CdTe (cadmium(II) telluride) [F-43m], 90-degree Shockley partial, slip vector 1/6⟨112⟩ on (111), dislocation line ∥ ⟨110⟩, minimum-energy core of those found, 21 Å between the two cores of the dipole / r2SCAN (remark: not checked against measurements) / lowest change in an atom's Voronoi volume from the bulk (at the Cd core) -3.7 % / highest change in an atom's Voronoi volume from the bulk (at the Cd core) 15.0 %
GaN [P63mc], basal 30° Shockley partial, Burgers vector 1/3⟨1-100⟩, line along ⟨11-20⟩, glide plane (0001), core structure: Ga core: glide set, with its core atoms paired along the line; N core: glide set, unreconstructed, dipole array with cores 15 Å apart / r2SCAN (remark: not checked against measurements) / lowest change in an atom's Voronoi volume from the bulk (at the Ga core) -2.9 % / highest change in an atom's Voronoi volume from the bulk (at the Ga core) 15.1 %
SiC (carborundum) [F-43m], Frank partial at the edge of a vacancy-type faulted loop, 1/3⟨111⟩ partial dislocation, line along ⟨110⟩, fault in the (111) plane, core configuration of lowest energy found, periodic dipoles with 13 Å between cores / r2SCAN (remark: not checked against measurements) / lowest change in an atom's Voronoi volume from the bulk (at the C core) -8.9 % / highest change in an atom's Voronoi volume from the bulk (at the C core) 20.8 %
AlN (aluminium nitride) [P6_3mc], edge-type threading dislocation, Burgers vector 1/3⟨11-20⟩, line along [0001], glide plane (1-100), core structure: open 10 ring, dipole array with cores 18 Å apart / r2SCAN (remark: not checked against measurements) / lowest change in an atom's Voronoi volume from the bulk (at the core) -9.0 % / highest change in an atom's Voronoi volume from the bulk (at the core) 26.4 %